DFT results

Formula & Space group & System & experiment & Functional & Result \\
\hline
diopside-type CaMgGe$_{2}$O$_{6}$ & - & - & - & r2SCAN & cell volume per atom 11.9 Å³ per atom \\
Bi3 Se2 Te2 & No. 12 & - & - & r2SCAN+rVV10 & cell volume per atom 32.9 Å³ per atom \\
Ir1 P2 & No. 14 & - & - & r2SCAN+U+rVV10 & magnetization M 0.00 μ_B/atom \\
wurtzite-derived ZnTiN$_{2}$ & - & - & - & r2SCAN & G 61 GPa; Young's modulus of elasticity 163 GPa \\
LiTl3Mo2O8 & P63mc & - & - & G0W0 with the Bethe-Salpeter equation (from r2SCAN) & calculated optical gap E$_{opt}$ from G_0W_0 plus the Bethe-Salpeter equation 4.51 eV; G0W0-BSE energy of the first direct exciton 4.60 eV; calculated exciton binding energy included in the optical gap 1.27 eV \\
cubic KClO4 & F-43m & - & KClO4 (Pnma): band gap = 6.0 eV (approximate value) & HSE06 & calculated E$_{g}$ 7.14 eV \\
Ti3Pt & Pm-3n & (110) surface & - & r2SCAN & work function 3.79 eV \\
Ba8La & I4/mmm & - & - & r2SCAN & heat of formation 0.05 eV/atom \\
Ag1 Ba8 Ga2 & No. 12 & - & - & r2SCAN+rVV10 & cell volume per atom 46.6 Å³ per atom \\
Ag1 Pr2 Si3 & No. 191 & - & - & r2SCAN & heat of formation -0.71 eV/atom \\
Zn2Cr5(PO4)6 & P-1 & - & - & r2SCAN+rVV10 & G 69 GPa; Young's modulus of elasticity 179 GPa \\
Ba8CuIn2 & C2/m & (201) surface & - & r2SCAN+rVV10 & surface formation energy 0.44 J/m2 \\
Ag2 Li3 & No. 123 & - & - & r2SCAN+rVV10, from the Fermi surface & average plasma frequency 6.41 eV \\
(0001)-oriented Hf4 N3 surface & No. 160 & - & - & r2SCAN & surface formation energy 2.27 J/m2 \\
(10$\bar{1}$0)-oriented Ba1 Se3 Ta1 surface & No. 194 & - & - & r2SCAN & surface formation energy 0.23 J/m2 \\
MgBeSi2As4 & I-4 & - & - & HSE06 & cell volume per atom 21.1 Å³ per atom \\